Simulation summary

Compound, Symmetry, Theory, Distance to the next valence band [eV]
LaBi₇Ti₆O₂₄, P1, DFT (r2SCAN), 0.10